CuGaSeS [Cc], (11-1) surface, ending in Se over Ga, Se and Ga, from the bulk band edges / HSE06 / E_vac − E_VBM: 5.69 eV